First-principles data

K2Na(O2)4 (space group P-1) by r²SCAN → average volume per atom 15.5 Å³ per atom
LaIn intermetallic (space group Cmcm) by r²SCAN → number of 5p electrons per indium atom in filled states 2.3, In 5p-band center vs. E_F (occupied states) -1.40 eV
Li3SrTcN3 (space group R-3) by r²SCAN → average volume per atom 12.1 Å³ per atom
CaPbF6 (space group Fm-3m) by GW (G0W0@r²SCAN) → calculated smallest direct band-gap energy E_g,dir 8.39 eV, QP weight at the VBM 0.77, quasiparticle weight at the conduction band minimum 0.85, calculated band gap in the presence of spin-orbit coupling 8.41 eV, calculated lowest direct energy gap with spin–orbit effects 8.41 eV
VFe14Al intermetallic (space group Cmmm) by r²SCAN → number of 3d electrons per vanadium atom in filled states 3.9, V 3d-band center vs. E_F (occupied states) -2.58 eV, number of 3d electrons per iron atom in filled states 6.8, Fe 3d-band center vs. E_F (occupied states) -2.45 eV, number of 3p electrons per aluminum atom in filled states 2.8, Al 3p-band center vs. E_F (occupied states) -3.77 eV
calcium bismuth iridium oxide (Ca2BiIrO6) (space group R-3) by HSE → size of the largest magnetic moment inside any iridium atomic sphere 0.91 μ_B
Sr8Ag3Au2 intermetallic (space group Cmmm) by r²SCAN → ε_2 at 3 eV excluding the intraband (Drude) term 2.6, ε_2 at 5 eV excluding the intraband (Drude) term 4.2
Ag2TeS3 (space group C2/c) by r²SCAN → ε_2 at 0.5 eV excluding the intraband (Drude) term 9.7, ε_2 at 0.75 eV excluding the intraband (Drude) term 9.3, ε_2 at 1 eV excluding the intraband (Drude) term 11, ε_2 at 1.25 eV excluding the intraband (Drude) term 11, ε_2 at 1.5 eV excluding the intraband (Drude) term 17, ε_2 at 2 eV excluding the intraband (Drude) term 24
molybdenum oxide (MoO3) (space group Pm-3m) by r²SCAN → d_NN(Mo–O) 1.89 Å
strontium palladium phosphide (Sr4Pd3P) (space group Pmm2) by r²SCAN → 11 component of the elastic stiffness tensor in Voigt notation 71.5 GPa, 12 component of the elastic stiffness tensor in Voigt notation 22.0 GPa, 13 component of the elastic stiffness tensor in Voigt notation 27.4 GPa, 22 component of the elastic stiffness tensor in Voigt notation 86.5 GPa, 23 component of the elastic stiffness tensor in Voigt notation 28.1 GPa, 33 component of the elastic stiffness tensor in Voigt notation 55.3 GPa
La6FeNiIn2 intermetallic (space group I4mm) by r²SCAN → average QTAIM charge of La 1.02 e, average QTAIM charge of Fe -1.15 e, average QTAIM charge of Ni -1.27 e, average QTAIM charge of In -1.84 e
La2Ir4CuSn3 intermetallic (space group P-4m2) by r²SCAN → (ρλ)_max (worst transport axis) 34.4 ×10⁻¹⁶ Ω m²